{"formula": "CaAgAsO4", "sg": "I-4, No. 82", "xc": "DFT-HSE06", "theoretical band gap [eV]": 3.50}
{"formula": "BaSr11Al4O16F4", "sg": "P422, No. 89", "xc": "DFT-HSE06", "theoretical band gap [eV]": 5.97}
{"formula": "CsLiCrO4", "sg": "P21/c, No. 14", "xc": "DFT-HSE06", "theoretical band gap [eV]": 4.51}
{"formula": "Na5BiSe4", "sg": "Immm, No. 71", "xc": "DFT-HSE06", "theoretical band gap [eV]": 1.88}